Calculated properties

monoclinic C₁₈H₁₄N₂O₄Zn (space group C2/c, no. 15) was studied in r2SCAN+rVV10, where its number of electrons in occupied 2p states per C atom equals 2.7, its C 2p-band center vs. VBM (occupied states) equals -4.64 eV, its number of electrons in occupied 2p states per O atom equals 4.8 and its O 2p-band center vs. VBM (occupied states) equals -2.55 eV.

Within r2SCAN+rVV10, rhombohedral Ag₂BiCl₆Rb (space group R3, no. 146) is found to have a number of electrons in occupied 6p states per Bi atom of 1.8, a number of electrons in occupied 3p states per Cl atom of 5.6 and a Cl 3p-band center vs. VBM (occupied states) of -2.93 eV.

Within DFT-r2SCAN, rhombohedral Li₂O₆PaRu (space group R3̄, no. 148) is found to have a number of electrons in occupied 2p states per O atom of 4.8 and an O 2p-band center vs. VBM (occupied states) of -2.75 eV.

tetragonal GaIrPdZr (space group I4̄m2, no. 119) was studied in DFT-r2SCAN, where its number of electrons in occupied 4s states per Ga atom equals 1.2, its centroid of the occupied Ga 4s PDOS (EF = 0) equals -7.41 eV, its number of electrons in occupied 4p states per Ga atom equals 2.4 and its centroid of the occupied Ga 4p PDOS (EF = 0) equals -3.76 eV.

Y4NbN5 (space group I4) was studied in DFT-r2SCAN, where its number of electrons in occupied 4d states per Y atom equals 1.5, its centroid of the occupied Y 4d PDOS (EF = 0) equals -3.85 eV, its number of electrons in occupied 4d states per Nb atom equals 3.2, its centroid of the occupied Nb 4d PDOS (EF = 0) equals -4.15 eV, its number of electrons in occupied 2p states per N atom equals 4.1 and its centroid of the occupied N 2p PDOS (EF = 0) equals -4.07 eV.

Within r2SCAN+rVV10, C26H24Br2CuN4O8 (space group P-1) is found to have a number of electrons in occupied 2p states per N atom of 3.7, a N 2p-band center vs. VBM (occupied states) of -5.53 eV, a number of electrons in occupied 1s states per H atom of 0.6, a H 1s-band center vs. VBM (occupied states) of -6.70 eV, a number of electrons in occupied 3d states per Cu atom of 9.3 and a Cu 3d-band center vs. VBM (occupied states) of -1.91 eV.

orthorhombic In₂OY₅ (space group Pnma, no. 62) was studied in DFT-r2SCAN, where its number of electrons in occupied 2p states per O atom equals 4.9 and its centroid of the occupied O 2p PDOS (EF = 0) equals -6.00 eV.

RhIrPt (space group P3m1) was studied in DFT-r2SCAN, where its number of electrons in occupied 4d states per Rh atom equals 8.1, its centroid of the occupied Rh 4d PDOS (EF = 0) equals -3.15 eV, its number of electrons in occupied 5d states per Ir atom equals 7.8, its centroid of the occupied Ir 5d PDOS (EF = 0) equals -3.76 eV, its number of electrons in occupied 5d states per Pt atom equals 8.9 and its centroid of the occupied Pt 5d PDOS (EF = 0) equals -3.92 eV.

orthorhombic Ag₅Ba₂Ga₅ (space group Amm2, no. 38) was studied in DFT-r2SCAN, where its number of electrons in occupied 4p states per Ga atom equals 2.6 and its centroid of the occupied Ga 4p PDOS (EF = 0) equals -3.11 eV.

Within DFT-r2SCAN, hexagonal LaY₃ (space group P6₃/mmc, no. 194) is found to have a number of electrons in occupied 5d states per La atom of 2.5, a centroid of the occupied La 5d PDOS (EF = 0) of -1.06 eV, a number of electrons in occupied 4f states per La atom of 0.1, a centroid of the occupied La 4f PDOS (EF = 0) of -0.60 eV, a number of electrons in occupied 4d states per Y atom of 1.9 and a centroid of the occupied Y 4d PDOS (EF = 0) of -0.94 eV.

tetragonal AuNiZn₆ (space group P4/mmm, no. 123) was studied in DFT-r2SCAN, where its number of electrons in occupied 3d states per Ni atom equals 9.1, its centroid of the occupied Ni 3d PDOS (EF = 0) equals -1.81 eV, its number of electrons in occupied 5d states per Au atom equals 9.8, its centroid of the occupied Au 5d PDOS (EF = 0) equals -5.55 eV, its number of electrons in occupied 3d states per Zn atom equals 10 and its centroid of the occupied Zn 3d PDOS (EF = 0) equals -7.92 eV.

Within DFT-r2SCAN, monoclinic Ac₄FeOS₆ (space group Cm, no. 8) is found to have a number of electrons in occupied 3d states per Fe atom of 6.3, a Fe 3d-band center vs. VBM (occupied states) of -3.53 eV, a number of electrons in occupied 6d states per Ac atom of 1.4, an Ac 6d-band center vs. VBM (occupied states) of -3.25 eV, a number of electrons in occupied 5f states per Ac atom of 0.4 and an Ac 5f-band center vs. VBM (occupied states) of -2.81 eV.

monoclinic CaNiPaS₄ (space group P2₁/m, no. 11) was studied in DFT-r2SCAN, where its number of electrons in occupied 3d states per Ni atom equals 8.7, its centroid of the occupied Ni 3d PDOS (EF = 0) equals -1.88 eV, its number of electrons in occupied 6d states per Pa atom equals 2.8, its number of electrons in occupied 5f states per Pa atom equals 1.7, its centroid of the occupied Pa 5f PDOS (EF = 0) equals -1.83 eV and its number of electrons in occupied 3p states per S atom equals 4.6.

Within DFT-r2SCAN, rhombohedral strontium stannate (space group R3̄, no. 148) is found to have a number of electrons in occupied 5s states per Sn atom of 0.7, a Sn 5s-band center vs. VBM (occupied states) of -5.49 eV, a number of electrons in occupied 5p states per Sn atom of 0.9, a Sn 5p-band center vs. VBM (occupied states) of -2.94 eV, a number of electrons in occupied 2p states per O atom of 5.1 and an O 2p-band center vs. VBM (occupied states) of -1.43 eV.

Within DFT-r2SCAN, hexagonal Ru₃Sb₂Sc₃Si (space group P6̄2m, no. 189) is found to have a number of electrons in occupied 3d states per Sc atom of 1.9, a centroid of the occupied Sc 3d PDOS (EF = 0) of -2.46 eV, a number of electrons in occupied 4d states per Ru atom of 7.5, a centroid of the occupied Ru 4d PDOS (EF = 0) of -2.36 eV, a number of electrons in occupied 3p states per Si atom of 2.8 and a centroid of the occupied Si 3p PDOS (EF = 0) of -3.99 eV.

monoclinic Br₂H₂O₂PbSr (space group Cm, no. 8) was studied in DFT-r2SCAN, where its number of electrons in occupied 1s states per H atom equals 0.3, its H 1s-band center vs. VBM (occupied states) equals -5.31 eV, its number of electrons in occupied 4p states per Br atom equals 5.6 and its Br 4p-band center vs. VBM (occupied states) equals -1.22 eV.

Within DFT-r2SCAN, orthorhombic MoSnV₄ (space group Cmmm, no. 65) is found to have a number of electrons in occupied 5p states per Sn atom of 3.1 and a centroid of the occupied Sn 5p PDOS (EF = 0) of -3.77 eV.

orthorhombic CdCsO₃Sc (space group Cmcm, no. 63) was studied in DFT-r2SCAN, where its number of electrons in occupied 5p states per Cs atom equals 5.9, its Cs 5p-band center vs. VBM (occupied states) equals -7.01 eV, its number of electrons in occupied 4d states per Cd atom equals 10, its Cd 4d-band center vs. VBM (occupied states) equals -6.59 eV, its number of electrons in occupied 3d states per Sc atom equals 1.3 and its Sc 3d-band center vs. VBM (occupied states) equals -1.93 eV.

monoclinic AuIn₃Sn (space group C2/m, no. 12) was studied in DFT-r2SCAN, where its number of electrons in occupied 5d states per Au atom equals 9.5, its centroid of the occupied Au 5d PDOS (EF = 0) equals -5.40 eV, its number of electrons in occupied 5s states per In atom equals 1.3, its centroid of the occupied In 5s PDOS (EF = 0) equals -4.91 eV, its number of electrons in occupied 5p states per In atom equals 1.8 and its centroid of the occupied In 5p PDOS (EF = 0) equals -3.53 eV.

cubic Cu₆InSc₁₂ (space group Im3̄, no. 204) was studied in DFT-r2SCAN, where its number of electrons in occupied 3d states per Sc atom equals 1.9, its centroid of the occupied Sc 3d PDOS (EF = 0) equals -1.48 eV, its number of electrons in occupied 3d states per Cu atom equals 9.7, its centroid of the occupied Cu 3d PDOS (EF = 0) equals -3.81 eV, its number of electrons in occupied 5s states per In atom equals 1.3 and its centroid of the occupied In 5s PDOS (EF = 0) equals -6.14 eV.

triclinic Fe₂MgO₆Sb (space group P1, no. 1) was studied in r2SCAN+U, where its number of electrons in occupied 2p states per O atom equals 5.2 and its O 2p-band center vs. VBM (occupied states) equals -4.38 eV.

Within DFT-r2SCAN, monoclinic Al₁₃Ru₄ (space group C2/m, no. 12) is found to have a number of electrons in occupied 4d states per Ru atom of 7.7, a centroid of the occupied Ru 4d PDOS (EF = 0) of -2.91 eV, a number of electrons in occupied 3p states per Al atom of 2.0 and a centroid of the occupied Al 3p PDOS (EF = 0) of -4.15 eV.

C14H8CuF4O5 (space group P-1) was studied in r2SCAN+rVV10, where its number of electrons in occupied 3d states per Cu atom equals 9.2, its Cu 3d-band center vs. VBM (occupied states) equals -2.06 eV, its number of electrons in occupied 1s states per H atom equals 0.6, its H 1s-band center vs. VBM (occupied states) equals -6.05 eV, its number of electrons in occupied 2p states per C atom equals 2.6 and its C 2p-band center vs. VBM (occupied states) equals -5.16 eV.

trigonal Au₂Ga₂LaMg (space group P3̄m1, no. 164) was studied in DFT-r2SCAN, where its number of electrons in occupied 5d states per La atom equals 2.1, its centroid of the occupied La 5d PDOS (EF = 0) equals -2.26 eV, its number of electrons in occupied 4f states per La atom equals 0.1, its centroid of the occupied La 4f PDOS (EF = 0) equals -1.79 eV, its number of electrons in occupied 5d states per Au atom equals 9.6 and its centroid of the occupied Au 5d PDOS (EF = 0) equals -5.15 eV.

Within DFT-r2SCAN, tetragonal CrCuGa₂Pt₄ (space group P4/mmm, no. 123) is found to have a number of electrons in occupied 4s states per Ga atom of 1.2, a centroid of the occupied Ga 4s PDOS (EF = 0) of -7.65 eV, a number of electrons in occupied 4p states per Ga atom of 2.4 and a centroid of the occupied Ga 4p PDOS (EF = 0) of -4.63 eV.

Within DFT-r2SCAN, monoclinic Ba₃Pd₂Zn₄ (space group C2/m, no. 12) is found to have a number of electrons in occupied 5p states per Ba atom of 6.0, a centroid of the occupied Ba 5p PDOS (EF = 0) of -14.01 eV, a number of electrons in occupied 4d states per Pd atom of 9.7, a centroid of the occupied Pd 4d PDOS (EF = 0) of -2.85 eV, a number of electrons in occupied 3d states per Zn atom of 10 and a centroid of the occupied Zn 3d PDOS (EF = 0) of -7.36 eV.

Within DFT-r2SCAN, monoclinic Au₅ClRb₆ (space group C2/m, no. 12) is found to have a number of electrons in occupied 4p states per Rb atom of 6.0, a Rb 4p-band center vs. VBM (occupied states) of -10.00 eV, a number of electrons in occupied 5d states per Au atom of 10, an Au 5d-band center vs. VBM (occupied states) of -1.18 eV, a number of electrons in occupied 3p states per Cl atom of 5.8 and a Cl 3p-band center vs. VBM (occupied states) of -1.96 eV.

Within DFT-r2SCAN, tetragonal InSc₄ (space group I4/m, no. 87) is found to have a number of electrons in occupied 3d states per Sc atom of 1.8, a centroid of the occupied Sc 3d PDOS (EF = 0) of -0.96 eV, a number of electrons in occupied 5s states per In atom of 1.3, a centroid of the occupied In 5s PDOS (EF = 0) of -5.87 eV, a number of electrons in occupied 5p states per In atom of 2.9 and a centroid of the occupied In 5p PDOS (EF = 0) of -2.00 eV.

monoclinic LaOTe₂V (space group C2/m, no. 12) was studied in DFT-r2SCAN, where its number of electrons in occupied 2p states per O atom equals 4.8, its centroid of the occupied O 2p PDOS (EF = 0) equals -4.50 eV, its number of electrons in occupied 5s states per Te atom equals 1.8, its centroid of the occupied Te 5s PDOS (EF = 0) equals -11.15 eV, its number of electrons in occupied 5p states per Te atom equals 4.5 and its centroid of the occupied Te 5p PDOS (EF = 0) equals -2.72 eV.

trigonal Fe₈Nb₃Sn (space group P3m1, no. 156) was studied in DFT-r2SCAN, where its number of electrons in occupied 5p states per Sn atom equals 3.2 and its centroid of the occupied Sn 5p PDOS (EF = 0) equals -4.07 eV.

orthorhombic In₉La₁₁Pt₄ (space group Cmmm, no. 65) was studied in DFT-r2SCAN, where its number of electrons in occupied 5d states per La atom equals 2.1, its centroid of the occupied La 5d PDOS (EF = 0) equals -2.15 eV, its number of electrons in occupied 4f states per La atom equals 0.2, its centroid of the occupied La 4f PDOS (EF = 0) equals -1.63 eV, its number of electrons in occupied 5d states per Pt atom equals 8.9 and its centroid of the occupied Pt 5d PDOS (EF = 0) equals -3.44 eV.

Within DFT-r2SCAN, monoclinic Ni₈P₂Sc (space group C2/m, no. 12) is found to have a number of electrons in occupied 3d states per Sc atom of 1.9, a centroid of the occupied Sc 3d PDOS (EF = 0) of -2.72 eV, a number of electrons in occupied 3d states per Ni atom of 8.9, a centroid of the occupied Ni 3d PDOS (EF = 0) of -2.17 eV, a number of electrons in occupied 3p states per P atom of 3.8 and a centroid of the occupied P 3p PDOS (EF = 0) of -5.78 eV.